Computed values

When the etch step (*Si)2(*SiH)SiH + Cl2(g) → (*Si)(*SiH)SiHCl + *SiCl (Cl2 breaking the Si-Si back bond) on Si(100)-(2×1) surface with every surface dimer terminated by one H per atom (1.18 nm^2 surface supercell) is calculated with rev-vdW-DF2//r2SCAN+rVV10 (remark: r2SCAN+rVV10 missed its lab check on barriers; a lower path may exist; other bonds change too; the saddle covers only part of the step), the activation barrier (from the adsorbed state) is 0.38 eV, the transition-state energy (relative to the separated reactants) is 0.09 eV, the reverse barrier is 2.11 eV and the overall barrier (largest rise from any state to a later one) is 0.38 eV.
We ran HSE06-D3(BJ)//r2SCAN+rVV10 on the reaction O-Hf(C5H5)(NMe2)2* + O3 → O-Hf(C5H5)(NMe2)(NMeCH2-OOOH)* (oxidant's insertion; following O-H* + HfCp(NMe2)3 → O-Hf(C5H5)(NMe2)2* + HNMe2; the grafted Hf is bonded to one O of the surface) on α-cristobalite SiO$_{2}$(101) with 4.9 single Si-OH groups per nm² (periodic surface cell, 1.63 nm²) (remark: not checked against measurements; a barrierless path may exist; a higher saddle may lie on the way; a lower path may exist; an electron probably moves on adsorption; its electronic state is in doubt; one determinant describes ozone poorly; the surface has already gained unpaired spins) and found that its activation barrier (from the adsorbed state) is 0.48 eV and its overall barrier (largest rise from any state to a later one) is 0.48 eV.
We ran rev-vdW-DF2//r2SCAN+rVV10 on the reaction C6H4N3* + H* → benzotriazole at a full inhibitor layer of benzotriazole (bound by benzotriazole + NH2* → C6H4N3* + NH3; 3.4 per nm²) on amorphous Si3N4 with 4.3 NH2 and 4.3 NH per nm² (1.16 nm² cell) (remark: r2SCAN+rVV10 missed its lab check on layers' densities and losses; its edge-sharing tetrahedra may be unusually reactive; one patch of a glass that a learned potential made; the products lie above the transition state; the saddle may be that of another motion; the slab has a lower form) and found that its activation barrier is 2.97 eV and its largest barrier from a minimum on the path itself is 3.11 eV.